Calculated properties

Si on C's site near the interface of nitrided SiO2 on the polar faces of 4H-SiC, 0.4 Å into the 4H-SiC from interface 2, the C face, (000-1), of 4H-SiC against nitrided SiO2, at a site bonded to 1 O + 3 Si by TASK (remark: one site in one model; one charge is only metastable; the same calculation in HSE06 missed its lab check) → +1/0 trap level above the valence band edge of 4H-SiC -0.03 eV